Calculated properties

With r2SCAN, we obtain for a neutral Nb vacancy in Ti3Nb3Ir2 (space group R32) (32-atom cell) a density of states within about 0.4 eV of the Fermi level of 0.869 states/eV per atom. With r2SCAN, we obtain for CdZn2CuTi2MgSi2 (space group Amm2) a density of states within about 0.4 eV of the Fermi level of 0.492 states/eV per atom and an energy of mixing from Mg3CuZn2CdSi2 and Ti3CuZn2CdSi2 in the Amm2 structure of -24.28 meV/atom. Calculations on Cr replacing Mn (CrMn) in CoMnO4 (space group Imma) (1 in every 4 substituted) with r2SCAN+rVV10 (remark: doubtful: the average over energy may be far from the value at the Fermi level itself, and can even change the other way) yield a density of states within about 0.4 eV of the Fermi level of 0.281 states/eV per atom and a spin polarisation near the Fermi level of -32.56 %. Calculations on La3Al2 (space group P4/mbm) with rMS-RPBEl yield a density of states within about 0.4 eV of the Fermi level of 1.232 states/eV per atom. Calculations on Ta replacing Pt (Ta_Pt) (site 1 of 2) in Pt3VS8 (space group P-3m1) (1 in every 9 substituted) with r2SCAN+rVV10 yield a density of states within about 0.4 eV of the Fermi level of 0.380 states/eV per atom, a spin polarisation near the Fermi level of 58.34 %, a net spin moment of the cell of 3.991 μB and a largest spin moment on one atom of 1.329 μB. Calculations on MoTaCN (space group P3m1) with PBEsol yield a density of states within about 0.4 eV of the Fermi level of 0.315 states/eV per atom. With optPBE-vdW, we obtain for MgRhZn (space group Pm) a density of states within about 0.4 eV of the Fermi level of 0.271 states/eV per atom. Calculations on Zn replacing Pt (ZnPt) in BiPtHf6 (space group Pm-3) (1 in every 4 substituted) with r2SCAN yield a density of states within about 0.4 eV of the Fermi level of 0.725 states/eV per atom. With r2SCAN+rVV10, we obtain for a neutral Cr antisite on the Mo site (CrMo) in CrMoC (space group P3m1) (27 atoms/cell) a density of states within about 0.4 eV of the Fermi level of 0.721 states/eV per atom. Calculations on Ni replacing Co (NiCo) (site 2 of 2) in Zr2HfCo6Si6 (space group I4/mmm) (16.7% Ni substitution) with PBEsol yield a density of states within about 0.4 eV of the Fermi level of 0.592 states/eV per atom, a spin polarisation near the Fermi level of 0.63 %, a net spin moment of the cell of 0.380 μB and a largest spin moment on one atom of 0.258 μB. Calculations on a neutral Mn vacancy (VMn) in dimanganese nitride (Mn2N) (space group P-31m) (27 atoms/cell) with PBEsol yield a density of states within about 0.4 eV of the Fermi level of 0.913 states/eV per atom, a spin polarisation near the Fermi level of 9.60 %, a net spin moment of the cell of 28.27 μB and a largest spin moment on one atom of 1.851 μB. Calculations on a neutral La vacancy (VLa) (14-fold site) in Ga4YLa3 (space group P4/mmm) (32 atoms/cell) with r2SCAN yield a density of states within about 0.4 eV of the Fermi level of 0.664 states/eV per atom.